Simulation summary

Crystal & Case & Method & Remark & log10 of the surface reaction rate constant relative to the adsorbed state, k in s⁻¹, T = 250 °C \\
\hline
a-HfO₂ slab with 6.7 surface OH per nm² & reaction HfCl4 → HfCl3* + Cl* at a full inhibitor layer of isopropanol (bound by iPrOH + OH* → C3H7O* + H2O; 5.0 per nm²), 10 Pa gas pressure, 1.19 nm² cell & transition-state theory on optB88-vdW//r2SCAN+rVV10 & not checked against measurements; from a constrained structure, not a true saddle; one patch of a glass that a learned potential made; with estimated vibrations & -1.8 \\